[WC] InZrN2 (Fd-3m) (remark: doubtful: it includes the strain energy of another functional's geometry): relative energy E_rel (reference: P4/mmm ordering) = 47.72 meV/atom
[hybrid DFT (HSE06)] Pb4SSeTe2 (Imm2): relative energy E_rel (reference: P4/mmm ordering) = -16.59 meV/atom